Simulation summary

Within PBEsol + non-self-consistent spin-orbit coupling on rescaled r2SCAN geometries, an isolated 1.06 nm thick (110) slab of cubic AlIr (space group Pm3̄m, No. 221) (thickness: 5 atomic layers, adsorbate: N (ordered, top side only), coverage: 7.9 atoms/nm²) is found to have an electronic density of states D(EF) per atom of the conducting material of 0.397 states/(eV atom).

Within PBE0-D3(BJ)//ωB97X-D3(BJ), the gas-phase dissociative electron attachment e⁻ + Ru(acac)(CO) → Ru(acac)⁻ + CO (acac: acetylacetonato) (remark: not checked against measurements) is found to have a thermochemical reaction threshold ΔE(0 K) of 1.97 eV.

The etch step (*O)3Sn(OH) + HCl(g) → (*O)3SnCl + H2O(g) (HCl replacing OH; Sn in place of the reacting Si atom) on hydroxylated α-cristobalite SiO₂(101) (4.9 OH/nm², single silanols) (periodic slab with a lateral area of 1.63 nm²) was studied in RPBE//r2SCAN+rVV10 (remark: r2SCAN+rVV10 missed its lab check on barriers; a higher saddle may lie on the way; the saddle covers only a later part of the step), where its reaction barrier relative to the initial structure of the pathway equals 0.13 eV, its ETS (relative to separated reactants) equals -0.53 eV and its max(E_later − E_earlier) over all pairs of states on the reaction pathway, desorption included equals 0.25 eV.

Within PBEsol + Boltzmann transport with a constant relaxation time, hexagonal SnCuLu (space group P6₃/mmc, No. 194) (crystal structure from r2SCAN) (remark: the same calculation in r2SCAN missed its lab check on Hall coefficients for a constant mean free path; the mean Hall coefficient's sign depends on the scattering that is assumed) is found to have a low-field ordinary Hall constant at 295 K for a field applied along the a direction (positive if hole-like) of 0.488 ×10⁻¹⁰ m³/C, an ordinary part of the weak-field Hall coefficient at 295 K for H//c (RH < 0 if electron-like) of 2.43 ×10⁻¹⁰ m³/C and a 295 K ordinary Hall coeff. (low field, avg. over directions, − for electrons, + for holes) of 1.13 ×10⁻¹⁰ m³/C.

Within r2SCAN-D4/SMD//B3LYP-D4, HF-mediated Si–O bond scission in the SiO₂ model cluster Si(OH)₃-OSi(OH)F₂ in water (extra explicit waters: 3, etchant: 1 M, mechanism: associative) (remark: this method missed its lab check; the change with temperature is unreliable) is found to have a base-10 logarithm of the per-bond Eyring rate in s⁻¹ at 80 °C and an etchant concentration of 1 mol L⁻¹ of 7.0.

the reaction SiF(CH3)3* → SiF(CH3)2* + CH3* on Ir(111) was studied in RPBE//rev-vdW-DF2, where its transition-state energy referenced to the vapor-phase reactant equals 1.77 eV.

the Zn(CH₃)Cl···Al(CH₃)₂Cl product complex formed by gas-phase ligand exchange between ZnCl₂ and Al(CH₃)₃ (multiplicity: singlet) was studied in ωB97M-V//ωB97X-D3(BJ) (remark: not checked against measurements), where its relative enthalpy at 298 K (vs. separated reactants) equals -153.1 kJ/mol.

A pair made of a gallium monovacancy and a tin substitutional on indium in monoclinic ZnGaInO₄ (space group P2/m, No. 10) (cation-ordered structure, lowest-energy configuration for each charge state) was studied in HSEsol (remark: its two charges lie on unlike sites or axes; not checked against measurements), where its charge-state transition level (2-/-) referenced to the VBM equals 1.25 eV, its pressure coefficient of the energy separation from the VBM up to the (-1/-2) level equals -2 meV/GPa and its d(EC − ET)/dp, -1/-2 level equals 25 meV/GPa.

Within r2SCAN on r2SCAN+rVV10 geometries, a free-standing rutile (P42/mnm) TiO₂(110) slab with 4 cation layers (2×1 lateral supercell (A = 38 Å²), top and bottom surfaces each carrying 2 HCl) (remark: not checked against measurements; sensitive to the arrangement of H) is found to have a magnitude of the vacuum-level step across the film of 0.02 eV.

ZnO:Nb (P63mc, [Nb] = 2.6×10²¹ cm⁻³, 6.25% of Zn sites) (periodic dopants in charge state q = 0, undoped lattice parameters from r2SCAN, w/o SOC) was studied in LAK on r2SCAN geometries (remark: the same calculation in HSE06 missed its lab check), where its theoretical host band gap change from the same number of free electrons alone (jellium countercharge, no dopant atoms) equals -0.026 eV, its upward shift of the absorption onset energy (pristine host, same electron density, uniform neutralising background) equals 1.948 eV, its optical effective mass of the undoped host with the same number of electrons added in a jellium background equals 0.579 mₑ and its Drude plasma frequency of the pristine host with the same electron concentration and a uniform compensating background equals 2.51 eV.

Within HSE06, an iron substitutional on hafnium in monoclinic HfO₂ (overall spin moment 5 μB when the defect charge is +1, 4 μB when it is 0) (remark: the spin is unsure; such values missed their lab check) is found to have an effective vibrational energy ħΩ of the charge +1 state along the +1/0 configuration coordinate of 27 meV, a relaxation energy in charge state 0, from the equilibrium geometry of charge state +1 of 1.29 eV, a Huang-Rhys parameter for charge state 0, from the relaxed geometry of charge state +1 of 38, an effective vibrational energy ħΩ of the charge 0 state along the +1/0 configuration coordinate of 29 meV and a FWHM at 0 K of the luminescence from electron capture by a centre of charge +1 of 0.53 eV.

Within HSE06 on r2SCAN geometries, an In atom (bonded to 5 O; to 6 O without the defect; 2.66 Å from the defect) at an O vacancy (charge +2; the missing O was bonded to 1 In and 3 Zn; nearest metals Zn at 2.0 Å, Zn at 2.0 Å, Zn at 2.3 Å, In at 2.7 Å and In at 3.3 Å) in amorphous In-Zn-O with In:Zn = 2:1 (remark: such values missed their lab check, which had only other elements; a learned potential made the glass) is found to have a ¹¹⁵In C_Q of -252 MHz.

the gas-phase dissociative electron attachment e⁻ + HfCl(OMe) → HfCl⁻ + OCH3 was studied in ωB97M-V//ωB97X-D3(BJ) (remark: not checked against measurements; the spin-orbit correction may lower a closed shell slightly too much), where its thermochemical reaction threshold ΔE(0 K) equals 4.99 eV.

The recoil ejection of Br from the surface of hydrogen-terminated silicon (100)-(2×1) with singly capped dimer atoms and 5.1 × 10¹⁴ cm⁻² of bromine in place of hydrogen (PKA: outermost Br with 1 Br–Si bond to the surface, direction: outward normal, cell: 1.18 nm², temperature: 0 K) was studied in r2SCAN molecular dynamics (remark: this method missed its lab check on differences between elements' cohesive energies), where its threshold energy for recoil ejection equals 4.81 eV and its recoil threshold in units of the frozen-atom removal energy equals 1.34.

the gas-phase dissociative electron attachment e⁻ + Fe(dmbd)(CO)2 → Fe(dmbd)(CO)⁻ + CO (dmbd: 2,3-dimethylbutadiene) was studied in ωB97M-V//ωB97X-D3(BJ) (remark: not checked against measurements; a ground state's spin is unsure), where its thermochemical reaction threshold ΔE(0 K) equals 0.35 eV.

Within r2SCAN, interstitial H atom at a coherent twin interface on the (111) plane of cubic SiC (space group F4̄3m, No. 216) (twinned by rotation, not reflection, net charge +1) (remark: not checked against measurements) is found to have a minimum segregation energy over sites in the planar fault, for the side of the polar fault on which the defect has the lower energy, negative if bound to the fault of 0.043 eV and a minimum segregation energy over sites near the planar fault, for the side of the polar fault on which the defect has the lower energy, negative if bound to the fault of -0.007 eV.

Within HSE06, C on O's site in α-Al2O3 (space group R-3c) (charge +3, spin 1/2, about C1 symmetry, nucleus: C with 2 O at 1.41 to 1.43 Å and 2 Al at 2.16 to 2.18 Å, part of the defect and with the most spin) is found to have an isotropic HFCC for ¹³C of 117 MHz, a dipolar ¹³C hyperfine coupling constant T (A∥ = a_iso + 2T) of 72.0 MHz, a ∫(ρ↑ − ρ↓) dV over the atom's Voronoi cell of 0.616 electrons, a s-projected spin magnetization within the atom's PAW sphere of 0.028 electrons and an atomic p spin population ρp (PAW sphere) of 0.362 electrons.

Within r2SCAN+rVV10//rev-vdW-DF2, BH₂Br* → BHBr* + H* on Mo(110) (remark: the same calculation in rev-vdW-DF2 missed its lab check) is found to have a forward activation barrier from the adsorbed reactant of 0.53 eV and a transition-state energy referenced to the vapor-phase reactant of -2.66 eV.

tetragonal Ga₃Co (space group P4₂/mnm, No. 136) (crystal structure from r2SCAN) was studied in r2SCAN, where its average carrier speed at the Fermi level equals 4.44 ×10⁵ m/s.

Within ωB97M-V/SMD//B3LYP-D4, the aqueous cleavage of the Si-Si bond of SiH2-SiH2 in the ring SiH2(SiH2)3 (a cluster model of amorphous silicon) by HF (3 further explicit waters, etchant at 1 mol/L, associative path) (remark: this method missed its lab check) is found to have a relative free energy of the product complex (PC) at 25 °C, with the sum of the isolated reactants set to zero of -100.2 kJ/mol.

an isolated pair of neutral Os and Pt atoms (lowest electronic state found, relative to the separate atoms) was studied in scalar-relativistic Hartree-Fock (remark: not checked against measurements; lacks spin-orbit coupling, which matters here), where its interaction energy at a separation of 1.8 Å equals 7.105 eV, its interaction energy at a separation of 2 Å equals 1.812 eV and its interaction energy at a separation of 2.2 Å equals -0.016 eV.

the reaction TiBr4* + Si* → TiBr3* + SiBr* on Si-terminated TiSi(210) (axes b < c < a) was studied in harmonic transition-state theory on r2SCAN+rVV10//rev-vdW-DF2 (remark: the same calculation in rev-vdW-DF2 missed its lab check on barriers), where its log10(kf/s⁻¹) at 200 °C, per site at unit coverages equals 6.6, its log10(kf/s⁻¹) at 300 °C, per site at unit coverages equals 7.6, its log10(kf/s⁻¹) at 400 °C, per site at unit coverages equals 8.3 and its log₁₀(k_−1/s⁻¹), reverse step, per site with θ = 1 for each reacting adsorbate, T = 300 °C equals 7.3.

The reaction Ga* + F* + SiCl4(g) → GaCl* + SiFCl3(g) at a top Ga atom (originally bonded to 3 F and 2 O) on β-Ga₂O₃(010) slab with a fluorinated surface holding 11.6 F per nm² (lateral cell area of 1.37 nm²) was studied in ωB97M-V//r2SCAN+rVV10 (remark: not checked against measurements; the surface is metastable, as it has a lower form), where its reaction energy ΔE for taking up the ligand equals -0.91 eV.

Within r2SCAN, trigonal La₂O₃ (space group P3̄m1, No. 164) (A-type structure, in tension along [10-10], other stresses relaxed) is found to have a true tensile stress at 26.2% strain of 11.5 GPa and a true tensile stress at 27.5% strain of 10.2 GPa.

Within r2SCAN + a Boltzmann size-effect model, ZrGa2-type TiAl₂ ((110) top surface, in-plane current perpendicular to [001], single crystal, fully diffuse surfaces, setting with a < b) (remark: not checked against measurements; its bulk resistivity comes from a calculation that missed its lab check) is found to have an electrical resistivity at T = 295 K for a square cross-section interconnect line with 5 nm width of 60.8 μΩ cm, an electrical resistivity at T = 295 K for a square cross-section interconnect line with 10 nm width of 37.9 μΩ cm and an electrical resistivity at T = 295 K for a square cross-section interconnect line with 20 nm width of 26.5 μΩ cm.

Within r2SCAN+rVV10, the reaction Ru(tmm)(CO)3 → Ru(tmm)(CO)2* + CO (Ru(tmm)(CO)3 = tricarbonyl(trimethylenemethane)ruthenium) at a full inhibitor layer of (dimethylamino)trimethylsilane (bound by SiMe3(NMe2) + H* → SiC3H9* + C2H7N; 2.5 per nm²), less one molecule per cell, on amorphous Si2N2O with 1.7 NH2, 3.4 OH and 3.4 NH per nm² (1.18 nm² cell) (remark: not checked against measurements; its edge-sharing tetrahedra may be unusually reactive; one patch of a glass that a learned potential made; the slab has a lower form) is found to have an apparent activation energy relative to the separated reactants of 1.28 eV, an ETS − EIS, with the adsorbed state as initial state (IS) of 1.91 eV, a TS energy on the inhibited surface relative to that on the uninhibited surface, each at its best site of 0.32 eV, a reaction energy from the separated reactants to the adsorbed products of 0.72 eV and an energy of the separated products relative to the separated reactants of 1.01 eV.

gaseous WHCl5 (name: pentachlorohydridotungsten) was studied in ωB97X-D3(BJ), where its θ_max(Cl–W–H) equals 133 deg.

Within optB88-vdW//rev-vdW-DF2, a (111) slab of orthorhombic ScSi (space group Cmcm, No. 63) (outer planes as cut: Si/Sc/Sc/Si at depths of 0.0/0.1/0.7/0.9 Å, axes: 4.0 × 9.9 × 3.7 Å) (remark: not checked against measurements) is found to have a specific surface energy of 1.36 J m⁻².

Within rev-vdW-DF2, surface-bound CH₃I on silicon-terminated tetragonal MoSi₂(112) is found to have a minimum adsorbate–surface I–Si distance of 2.98 Å, a maximum C–H bond distance in the adsorbate of 1.10 Å and a d(C–I) in the adsorbate of 2.16 Å.

the reaction cyclo[C(CH2)CHCHCHCH]* → cyclo[C(CH)CHCHCHCH]* + H* on Ru(0001) was studied in r2SCAN+rVV10//rev-vdW-DF2 (remark: the same calculation in rev-vdW-DF2 missed its lab check), where its forward activation barrier from the adsorbed reactant equals 0.68 eV and its transition-state energy referenced to the vapor-phase reactant equals -3.57 eV.

Within ωB97M-V//ωB97X-D3(BJ), gaseous Te(vinyl)2 (name: divinyltellurium) (remark: not checked against measurements) is found to have a vertical ionization energy of 7.76 eV and an adiabatic ionization energy of 7.61 eV.

Within r2SCAN, wurtzite-structure AlN with 8.33% of its cation sites occupied by Sc ((0001) growth plane, -2% biaxial strain, disorder represented by a single quasi-random Al₄₄Sc₄N₄₈ supercell) (remark: the same calculation in r2SCAN+rVV10 missed its lab check) is found to have a basal-plane high-frequency permittivity ε∞,11, 3 ∥ c of 4.34 and an out-of-plane optical dielectric constant (parallel to c) of 4.57.